{"formula": "AlGa7Ge4O20", "sg": "P2", "xc": "OFR2", "remark": "doubtful: it includes the strain energy of another functional's geometry", "mixing enthalpy with respect to Pnnm Ga2GeO5 and Pnnm Al2GeO5 [meV/atom]": 1.385}